Calculated properties

Calculations on BaSrTi2O6 (Pmm2) (+0.8% uniaxial strain along [001]) with r²SCAN yield an electron band mass of 0.71 m_0.

With GGA-PBEsol, we obtain for hexagonal H7ReSr3 (P63/mmc, hexagonal) a theoretical band-gap energy of 0.8 eV.

Calculations on trigonal HfN3VZr (P-3m1, trigonal) (0% unlike-species pairs, P-3m1 ordering) with WC yield a density of states within about 0.4 eV of the Fermi energy of 0.540 states/eV per atom.

Calculations on rhombohedral Mg2O6SiTi (R3, rhombohedral) (-3.6% [0001] uniaxial strain, lateral dimensions fixed) with GGA-PBEsol yield a theoretical band-gap energy of 3.4 eV.

Calculations on rhombohedral LiNaNb2O6 (R3, rhombohedral) (ε_[0001] = -1.6%, uniaxial) with r²SCAN yield a harmonic mean of the directional hole effective masses of 2.806 m_0.

With MACE-MPA-0+D3(BJ) (machine-learned potential), we obtain for ZrSi2O6 (C222) a formation energy of -3.0 eV per atom.

With optB88-vdW, we obtain for trigonal GeSiSn (P3m1, trigonal) (ε_[0001] = +2.4%, uniaxial) an atomic volume of 27 A^3/atom.

Calculations on orthorhombic AsCoRh (Pnma, orthorhombic) (ε_[010] = +3.6%, uniaxial) with GGA-PBEsol yield a density of states within about 0.4 eV of the Fermi energy of 0.860 states/eV per atom, a spin polarisation of the electronic states near the Fermi level of -18.97 % and a largest on-site spin moment of 0.313 μB.

Calculations on hexagonal AgK5S3 (P-62m, hexagonal) (+3% (0001) biaxial strain, out-of-plane dimension fixed) with LDA yield a strain-induced change in total energy of 11.37 meV per atom and a half-trace of the in-plane stress tensor (compression negative) of 1.871 GPa.

Calculations on HfNbSe4 (P2/m) (at 2 GPa) with r2SCAN+D3(BJ) yield an atomic volume of 22 A^3/atom.

Calculations on rhombohedral As7Ga3In4 (R3m, rhombohedral) with PET-OMat-S (machine-learned potential) yield a min. optical phonon freq. at Γ (imag. as negative) of 25.84 1/cm.

Calculations on full-Heusler AlRu2Ti with GGA-PBEsol yield an elastic stiffness constant C44 of 102.1 GPa, a ν_VRH of 0.308, a longitudinal wave speed c_L in a polycrystal of 6.566 km s⁻¹, a transverse acoustic velocity v_T in polycrystalline form of 3.457 km s⁻¹ and a Debye temperature (elastic) of 481.3 K.

With PET-OMAD-S+D3(BJ) (machine-learned potential), we obtain for rhombohedral BiS3Sb (R3m, rhombohedral) an atomic volume of 23 A^3/atom.

Calculations on GeHfO3 (Pm-3m) (at 3 GPa) with PBE0@PBE yield a theoretical smallest direct gap of 3.714 eV.

With GGA-PBE, we obtain for orthorhombic AlInPSb (Pmm2, orthorhombic) ((001) biaxial strain, ε = +2%) an atomic volume of 28 A^3/atom.

Calculations on orthorhombic Ag7Cd (Cmmm, orthorhombic) ((010) biaxial strain, ε = +1%) with LDA yield an atomic volume of 17 A^3/atom.